Simulation summary

We ran r2SCAN meta-GGA on ilmenite-type magnesium metagermanate [R-3, no. 148] (biaxially strained by +3% in the (10-10) plane) and found that its lowest optical phonon at the zone centre (negative if imaginary) is 188.1 cm⁻¹.